Relaxed structures from a DFT study of these cases, among others:
- the reaction 1/2 F2(g) → F(surface) on initially bare Nb(110), after adsorbing 1.1 F per nm²
- the reaction F(g) → F(surface) on initially bare Nb(110), after adsorbing 1.1 F per nm²
- the reaction HF(g) → F(surface) + 1/2 H2(g) on initially bare Nb(110), after adsorbing 1.1 F per nm²
- the removal of one surface atom as Nb(g) on initially bare Nb(110), after adsorbing 1.1 F per nm²
- the removal of one surface atom as Nb(g) on bare Nb(110)
- the reaction 1/2 F2(g) → F(surface) on initially bare Nb(110), after adsorbing 3.3 F per nm²
- the reaction F(g) → F(surface) on initially bare Nb(110), after adsorbing 3.3 F per nm²
- the reaction HF(g) → F(surface) + 1/2 H2(g) on initially bare Nb(110), after adsorbing 3.3 F per nm²

They can include metastable forms and reference structures, such as a clean host or a free molecule. Learned potentials proposed many of the starting structures, and made any amorphous part.

The surface at one coverage (FNb60), relaxed in r2SCAN+rVV10 with the first 24 atoms held:
61
Lattice="10.925 0 0 -3.9727 8.4274 0 0 0 29" pbc="T T F"
Nb 1.49 0.702 2
Nb 6.952 0.702 2
Nb -0.993 2.107 2
Nb 4.469 2.107 2
Nb 1.986 3.511 2
Nb 7.449 3.511 2
Nb -0.497 4.916 2
Nb 4.966 4.916 2
Nb -2.98 6.321 2
Nb 2.483 6.321 2
Nb 0 7.725 2
Nb 5.463 7.725 2
Nb 0 0 4.329
Nb 5.463 0 4.329
Nb 2.979 1.405 4.329
Nb 8.442 1.405 4.329
Nb 0.497 2.809 4.329
Nb 5.959 2.809 4.329
Nb -1.986 4.214 4.329
Nb 3.476 4.214 4.329
Nb 0.993 5.618 4.329
Nb 6.456 5.618 4.329
Nb -1.49 7.023 4.329
Nb 3.973 7.023 4.329
Nb 6.951 0.704 6.645
Nb 4.46 2.106 6.645
Nb 4.966 4.918 6.645
Nb -2.98 6.32 6.64
Nb 0.001 7.724 6.64
Nb 5.469 7.732 6.644
Nb 1.49 0.703 6.658
Nb -0.988 2.11 6.653
Nb 1.981 3.51 6.652
Nb 7.455 3.511 6.651
Nb -0.493 4.906 6.655
Nb 2.48 6.316 6.65
Nb 5.461 0.003 8.984
Nb 2.983 1.393 8.986
Nb 8.433 1.409 8.97
Nb 0.501 2.799 9.028
Nb 5.954 2.816 8.967
Nb -1.983 4.209 8.995
Nb 3.478 4.222 8.97
Nb 0.993 5.611 8.996
Nb 6.453 5.622 8.984
Nb -1.486 7.013 8.975
Nb 3.97 7.03 8.968
Nb -3.966 8.418 8.987
Nb 1.528 0.621 11.242
Nb 6.966 0.738 11.206
Nb 4.469 2.108 11.186
Nb 7.447 3.508 11.218
Nb 4.93 4.927 11.207
Nb -0.525 4.974 11.209
Nb -2.973 6.31 11.234
Nb 2.483 6.316 11.218
Nb 0 7.713 11.235
Nb 5.459 7.725 11.187
Nb 9.921 2.093 11.282
Nb 2.002 3.509 11.283
F 0.753 2.26 12.621

The surface at one coverage (F3Nb60), relaxed in r2SCAN+rVV10 with the first 24 atoms held:
63
Lattice="10.925 0 0 -3.9727 8.4274 0 0 0 29" pbc="T T F"
Nb 1.49 0.702 2
Nb 6.952 0.702 2
Nb -0.993 2.107 2
Nb 4.469 2.107 2
Nb 1.986 3.511 2
Nb 7.449 3.511 2
Nb -0.497 4.916 2
Nb 4.966 4.916 2
Nb -2.98 6.321 2
Nb 2.483 6.321 2
Nb 0 7.725 2
Nb 5.463 7.725 2
Nb 0 0 4.329
Nb 5.463 0 4.329
Nb 2.979 1.405 4.329
Nb 8.442 1.405 4.329
Nb 0.497 2.809 4.329
Nb 5.959 2.809 4.329
Nb -1.986 4.214 4.329
Nb 3.476 4.214 4.329
Nb 0.993 5.618 4.329
Nb 6.456 5.618 4.329
Nb -1.49 7.023 4.329
Nb 3.973 7.023 4.329
Nb 6.942 0.7 6.642
Nb -0.984 2.112 6.643
Nb 1.976 3.509 6.642
Nb 4.975 4.921 6.643
Nb 7.935 6.318 6.642
Nb 0.009 7.731 6.643
Nb 1.495 0.695 6.667
Nb 4.468 2.107 6.653
Nb 7.454 3.504 6.667
Nb -0.498 4.916 6.653
Nb 2.488 6.313 6.667
Nb 5.461 7.725 6.653
Nb 8.441 1.407 8.947
Nb 3.475 4.216 8.947
Nb -1.49 7.025 8.947
Nb 2.981 1.398 8.989
Nb 0.499 2.806 9.018
Nb 5.963 2.804 8.989
Nb 8.94 4.208 8.989
Nb 0.997 5.613 8.989
Nb 6.458 5.615 9.018
Nb 3.974 7.017 8.989
Nb -3.969 8.423 8.989
Nb 1.492 8.424 9.018
Nb 1.52 0.637 11.25
Nb 4.434 2.18 11.15
Nb 7.479 3.446 11.25
Nb -0.532 4.989 11.15
Nb 2.513 6.255 11.25
Nb 5.427 7.798 11.15
Nb 6.988 0.707 11.292
Nb 9.905 2.083 11.292
Nb 2.022 3.517 11.292
Nb 4.939 4.892 11.292
Nb -2.944 6.326 11.292
Nb -0.027 7.701 11.292
F 0.733 2.308 12.627
F 6.692 5.117 12.627
F 1.726 7.926 12.627

The surface at one coverage (F4Nb60), relaxed in r2SCAN+rVV10 with the first 24 atoms held:
64
Lattice="10.925 0 0 -3.9727 8.4274 0 0 0 29" pbc="T T F"
Nb 1.49 0.702 2
Nb 6.952 0.702 2
Nb -0.993 2.107 2
Nb 4.469 2.107 2
Nb 1.986 3.511 2
Nb 7.449 3.511 2
Nb -0.497 4.916 2
Nb 4.966 4.916 2
Nb -2.98 6.321 2
Nb 2.483 6.321 2
Nb 0 7.725 2
Nb 5.463 7.725 2
Nb 0 0 4.329
Nb 5.463 0 4.329
Nb 2.979 1.405 4.329
Nb 8.442 1.405 4.329
Nb 0.497 2.809 4.329
Nb 5.959 2.809 4.329
Nb -1.986 4.214 4.329
Nb 3.476 4.214 4.329
Nb 0.993 5.618 4.329
Nb 6.456 5.618 4.329
Nb -1.49 7.023 4.329
Nb 3.973 7.023 4.329
Nb 1.495 0.704 6.646
Nb 4.466 2.109 6.643
Nb -0.508 4.906 6.644
Nb 4.968 4.921 6.644
Nb 2.489 6.327 6.641
Nb 5.448 7.729 6.644
Nb 6.948 0.713 6.665
Nb -0.99 2.105 6.657
Nb 1.978 3.517 6.67
Nb 7.46 3.512 6.654
Nb 7.942 6.324 6.66
Nb -0.006 7.725 6.653
Nb 5.953 2.824 8.95
Nb 0.992 5.613 8.942
Nb -3.971 8.424 8.946
Nb 5.457 0.008 8.97
Nb 2.981 1.413 9.012
Nb 8.435 1.408 9.021
Nb 0.503 2.811 8.98
Nb 3.469 4.228 8.989
Nb 8.939 4.209 9.026
Nb 6.449 5.63 8.981
Nb -1.491 7.021 8.99
Nb 3.959 7.037 9.018
Nb 0.066 7.658 11.139
Nb -0.94 1.997 11.229
Nb 1.936 3.561 11.239
Nb 4.975 4.877 11.166
Nb 7.917 6.373 11.245
Nb 1.454 0.689 11.29
Nb 6.904 0.767 11.3
Nb 4.484 2.151 11.28
Nb 7.394 3.554 11.291
Nb -0.477 4.924 11.289
Nb 2.432 6.334 11.294
Nb 5.517 7.694 11.269
F 2.743 1.899 12.617
F 8.248 1.995 12.626
F -2.222 4.757 12.627
F 3.774 7.557 12.629

The surface at one coverage (F6Nb60), relaxed in r2SCAN+rVV10 with the first 24 atoms held:
66
Lattice="10.925 0 0 -3.9727 8.4274 0 0 0 29" pbc="T T F"
Nb 1.49 0.702 2
Nb 6.952 0.702 2
Nb -0.993 2.107 2
Nb 4.469 2.107 2
Nb 1.986 3.511 2
Nb 7.449 3.511 2
Nb -0.497 4.916 2
Nb 4.966 4.916 2
Nb -2.98 6.321 2
Nb 2.483 6.321 2
Nb 0 7.725 2
Nb 5.463 7.725 2
Nb 0 0 4.329
Nb 5.463 0 4.329
Nb 2.979 1.405 4.329
Nb 8.442 1.405 4.329
Nb 0.497 2.809 4.329
Nb 5.959 2.809 4.329
Nb -1.986 4.214 4.329
Nb 3.476 4.214 4.329
Nb 0.993 5.618 4.329
Nb 6.456 5.618 4.329
Nb -1.49 7.023 4.329
Nb 3.973 7.023 4.329
Nb -0.988 2.104 6.648
Nb 4.475 2.104 6.648
Nb -0.491 4.914 6.648
Nb 4.972 4.914 6.648
Nb 0.006 7.723 6.648
Nb 5.468 7.723 6.648
Nb 1.488 0.697 6.661
Nb 6.951 0.697 6.661
Nb 1.985 3.506 6.661
Nb 7.447 3.506 6.661
Nb 2.481 6.315 6.661
Nb 7.944 6.315 6.661
Nb 2.976 1.393 8.95
Nb 8.439 1.393 8.95
Nb 3.473 4.202 8.95
Nb 8.935 4.202 8.95
Nb -1.493 7.011 8.95
Nb 3.969 7.011 8.95
Nb 0.497 2.8 9.02
Nb 5.959 2.8 9.02
Nb 0.993 5.609 9.02
Nb 6.456 5.609 9.02
Nb 1.49 8.418 9.02
Nb 6.952 8.418 9.02
Nb 4.418 2.151 11.247
Nb 9.88 2.151 11.246
Nb -0.548 4.96 11.247
Nb 4.914 4.961 11.246
Nb -0.052 7.77 11.247
Nb 5.411 7.77 11.246
Nb 1.538 0.648 11.296
Nb 7 0.648 11.296
Nb 2.034 3.457 11.296
Nb 7.496 3.457 11.296
Nb -2.932 6.266 11.296
Nb 2.531 6.266 11.296
F 0.687 2.248 12.626
F 6.15 2.248 12.626
F 1.184 5.057 12.626
F 6.647 5.057 12.626
F 1.681 7.866 12.626
F 7.143 7.866 12.626

The surface at one coverage (F9Nb60), relaxed in r2SCAN+rVV10 with the first 24 atoms held:
69
Lattice="10.925 0 0 -3.9727 8.4274 0 0 0 29" pbc="T T F"
Nb 1.49 0.702 2
Nb 6.952 0.702 2
Nb -0.993 2.107 2
Nb 4.469 2.107 2
Nb 1.986 3.511 2
Nb 7.449 3.511 2
Nb -0.497 4.916 2
Nb 4.966 4.916 2
Nb -2.98 6.321 2
Nb 2.483 6.321 2
Nb 0 7.725 2
Nb 5.463 7.725 2
Nb 0 0 4.329
Nb 5.463 0 4.329
Nb 2.979 1.405 4.329
Nb 8.442 1.405 4.329
Nb 0.497 2.809 4.329
Nb 5.959 2.809 4.329
Nb -1.986 4.214 4.329
Nb 3.476 4.214 4.329
Nb 0.993 5.618 4.329
Nb 6.456 5.618 4.329
Nb -1.49 7.023 4.329
Nb 3.973 7.023 4.329
Nb 1.496 0.691 6.663
Nb 6.956 0.699 6.66
Nb -0.99 2.103 6.652
Nb 4.477 2.096 6.663
Nb 1.99 3.509 6.66
Nb 7.454 3.501 6.663
Nb -0.489 4.905 6.663
Nb 4.969 4.912 6.652
Nb -2.976 6.318 6.66
Nb 2.489 6.31 6.663
Nb 0.003 7.721 6.652
Nb 5.47 7.714 6.663
Nb 2.991 1.387 8.952
Nb 8.447 1.398 8.981
Nb 0.504 2.804 8.98
Nb 5.971 2.791 9.017
Nb -1.975 4.196 8.952
Nb 3.481 4.207 8.981
Nb 1.005 5.6 9.017
Nb 6.463 5.613 8.98
Nb -1.485 7.016 8.981
Nb 3.984 7.005 8.952
Nb -3.961 8.409 9.017
Nb 1.497 8.422 8.98
Nb 1.52 0.707 11.273
Nb 6.97 0.674 11.309
Nb 4.453 2.09 11.273
Nb -1.032 2.198 11.292
Nb 2.004 3.483 11.309
Nb 7.479 3.516 11.273
Nb -0.513 4.899 11.273
Nb 4.927 5.008 11.292
Nb -2.962 6.292 11.309
Nb 2.513 6.325 11.273
Nb 5.446 7.708 11.273
Nb -0.039 7.817 11.292
F 6.222 2.261 12.632
F 1.256 5.07 12.632
F -3.71 7.879 12.632
F 8.762 0.816 12.684
F 0.754 2.192 12.683
F 3.797 3.625 12.683
F 6.714 5.001 12.683
F -1.169 6.434 12.684
F 1.748 7.81 12.683

The surface at one coverage (F12Nb60), relaxed in r2SCAN+rVV10 with the first 24 atoms held:
72
Lattice="10.925 0 0 -3.9727 8.4274 0 0 0 29" pbc="T T F"
Nb 1.49 0.702 2
Nb 6.952 0.702 2
Nb -0.993 2.107 2
Nb 4.469 2.107 2
Nb 1.986 3.511 2
Nb 7.449 3.511 2
Nb -0.497 4.916 2
Nb 4.966 4.916 2
Nb -2.98 6.321 2
Nb 2.483 6.321 2
Nb 0 7.725 2
Nb 5.463 7.725 2
Nb 0 0 4.329
Nb 5.463 0 4.329
Nb 2.979 1.405 4.329
Nb 8.442 1.405 4.329
Nb 0.497 2.809 4.329
Nb 5.959 2.809 4.329
Nb -1.986 4.214 4.329
Nb 3.476 4.214 4.329
Nb 0.993 5.618 4.329
Nb 6.456 5.618 4.329
Nb -1.49 7.023 4.329
Nb 3.973 7.023 4.329
Nb 1.497 0.691 6.665
Nb 6.96 0.691 6.665
Nb -0.986 2.096 6.665
Nb 4.477 2.096 6.665
Nb 1.994 3.5 6.665
Nb 7.456 3.5 6.665
Nb -0.489 4.905 6.665
Nb 4.973 4.905 6.665
Nb -2.972 6.309 6.665
Nb 2.491 6.309 6.665
Nb 0.008 7.714 6.665
Nb 5.47 7.714 6.665
Nb 2.991 1.391 8.976
Nb 8.453 1.391 8.976
Nb 0.508 2.795 8.976
Nb 5.97 2.795 8.976
Nb -1.975 4.2 8.976
Nb 3.487 4.2 8.976
Nb 1.004 5.604 8.976
Nb 6.467 5.604 8.976
Nb -1.479 7.009 8.976
Nb 3.984 7.009 8.976
Nb -3.962 8.414 8.976
Nb 1.501 8.414 8.976
Nb 1.482 0.732 11.3
Nb 6.944 0.732 11.3
Nb -1.001 2.137 11.3
Nb 4.461 2.137 11.3
Nb 1.978 3.542 11.3
Nb 7.441 3.542 11.3
Nb -0.504 4.946 11.3
Nb 4.958 4.946 11.3
Nb -2.988 6.351 11.3
Nb 2.475 6.351 11.3
Nb -0.008 7.755 11.3
Nb 5.454 7.755 11.3
F 3.256 0.832 12.69
F 8.718 0.832 12.69
F 0.773 2.237 12.69
F 6.235 2.237 12.69
F -1.71 3.641 12.69
F 3.752 3.641 12.69
F 1.269 5.046 12.69
F 6.732 5.046 12.69
F -1.214 6.45 12.69
F 4.249 6.45 12.69
F -3.697 7.855 12.69
F 1.766 7.855 12.69

The surface at one coverage (F18Nb60), relaxed in r2SCAN+rVV10 with the first 24 atoms held:
78
Lattice="10.925 0 0 -3.9727 8.4274 0 0 0 29" pbc="T T F"
Nb 1.49 0.702 2
Nb 6.952 0.702 2
Nb -0.993 2.107 2
Nb 4.469 2.107 2
Nb 1.986 3.511 2
Nb 7.449 3.511 2
Nb -0.497 4.916 2
Nb 4.966 4.916 2
Nb -2.98 6.321 2
Nb 2.483 6.321 2
Nb 0 7.725 2
Nb 5.463 7.725 2
Nb 0 0 4.329
Nb 5.463 0 4.329
Nb 2.979 1.405 4.329
Nb 8.442 1.405 4.329
Nb 0.497 2.809 4.329
Nb 5.959 2.809 4.329
Nb -1.986 4.214 4.329
Nb 3.476 4.214 4.329
Nb 0.993 5.618 4.329
Nb 6.456 5.618 4.329
Nb -1.49 7.023 4.329
Nb 3.973 7.023 4.329
Nb 4.469 2.101 6.648
Nb 1.996 3.515 6.65
Nb -0.011 7.715 6.648
Nb 1.478 0.701 6.661
Nb 6.92 0.736 6.66
Nb -0.998 2.156 6.669
Nb 7.439 3.537 6.683
Nb -0.497 4.913 6.655
Nb 4.967 4.917 6.653
Nb 2.489 6.327 6.656
Nb 7.943 6.32 6.659
Nb 5.457 7.74 6.661
Nb 2.965 1.406 8.937
Nb 0.998 5.628 8.944
Nb 6.411 5.728 8.943
Nb -0.004 0.018 8.992
Nb 5.459 0.02 8.953
Nb 8.458 1.383 8.952
Nb 0.478 2.832 8.971
Nb 5.968 2.788 9.007
Nb -1.971 4.197 9.033
Nb 3.478 4.216 8.968
Nb -1.492 7.019 8.983
Nb 3.97 7.038 8.985
F 6.978 4.516 10.768
Nb 1.489 0.684 11.286
Nb 7.035 0.798 11.273
Nb 4.404 2.04 11.274
Nb 9.808 2.108 11.299
Nb 1.97 3.481 11.289
Nb 4.885 4.781 11.328
Nb -0.399 4.933 11.306
Nb 2.509 6.32 11.278
Nb 0.045 7.717 11.288
Nb 5.487 7.691 11.301
Nb -2.818 6.302 11.351
F 5.194 0.592 12.644
F 8.135 2.025 12.557
F 6.204 6.123 12.593
F 3.682 7.655 12.642
F -0.287 0.63 12.65
F 2.625 1.975 12.686
F 5.309 3.268 12.695
F 0.249 3.413 12.656
F 3.196 4.819 12.653
F 0.81 6.261 12.682
F -1.746 7.632 12.653
F -1.973 4.975 12.844
F 7.077 4.094 14.553
F -1.446 3.128 14.766
F -2.941 6.497 14.813
F -0.515 5.553 14.984
Nb -2.219 4.793 15.134
F 8.522 4.688 16.953

The surface at one coverage (F24Nb60), relaxed in r2SCAN+rVV10 with the first 24 atoms held:
84
Lattice="10.925 0 0 -3.9727 8.4274 0 0 0 29" pbc="T T F"
Nb 1.49 0.702 2
Nb 6.952 0.702 2
Nb -0.993 2.107 2
Nb 4.469 2.107 2
Nb 1.986 3.511 2
Nb 7.449 3.511 2
Nb -0.497 4.916 2
Nb 4.966 4.916 2
Nb -2.98 6.321 2
Nb 2.483 6.321 2
Nb 0 7.725 2
Nb 5.463 7.725 2
Nb 0 0 4.329
Nb 5.463 0 4.329
Nb 2.979 1.405 4.329
Nb 8.442 1.405 4.329
Nb 0.497 2.809 4.329
Nb 5.959 2.809 4.329
Nb -1.986 4.214 4.329
Nb 3.476 4.214 4.329
Nb 0.993 5.618 4.329
Nb 6.456 5.618 4.329
Nb -1.49 7.023 4.329
Nb 3.973 7.023 4.329
Nb 1.986 3.51 6.636
Nb 7.441 3.515 6.647
Nb -0.498 4.921 6.632
Nb 4.958 4.928 6.647
Nb 5.455 7.739 6.633
Nb 1.498 0.645 6.669
Nb 6.961 0.699 6.666
Nb -0.988 2.114 6.654
Nb 4.493 2.07 6.665
Nb 7.936 6.311 6.655
Nb 2.491 6.352 6.669
Nb 0.017 7.673 6.699
Nb 2.945 1.429 8.945
Nb 3.511 4.133 8.922
Nb 1.045 5.534 8.938
Nb -3.961 8.415 8.94
Nb 5.446 0.072 9.006
Nb 8.446 1.391 8.96
Nb 0.483 2.799 8.964
Nb 5.957 2.814 8.973
Nb 8.915 4.205 8.961
Nb 6.431 5.625 8.953
Nb 3.948 7.087 9.006
Nb -1.477 7.009 9.066
F 0.208 6.621 10.6
F 2.804 5.409 10.721
F 5.178 0.2 11.195
Nb 1.602 0.741 11.283
Nb 4.346 2.149 11.319
Nb -1.002 2.161 11.278
Nb 7.365 3.473 11.319
Nb 1.77 3.563 11.307
Nb -0.729 4.913 11.337
Nb 4.954 5.064 11.297
Nb 7.811 6.317 11.296
Nb 5.558 7.793 11.285
Nb 7.161 0.739 11.379
F 3.63 3.725 12.543
F 3.191 0.922 12.611
F 0.76 2.212 12.638
F 0.922 4.929 12.633
F 8.856 0.889 12.694
F 6.161 2.212 12.71
F 9.148 3.597 12.688
F 6.62 4.946 12.662
F 4.676 6.554 12.733
F -3.607 7.87 12.683
F -1.542 6.234 12.941
F 2.611 7.989 13.145
F 2.721 5.749 14.556
F 0.481 7.068 14.655
F -1.874 8.163 14.749
F -0.617 4.724 14.905
F 7.816 5.777 15.123
Nb -1.381 6.408 15.094
Nb 2.527 7.52 15.083
F 5.75 0.789 15.267
F 4.284 7.962 15.358
F 2.118 7.059 16.822
F -1.115 6.581 16.892
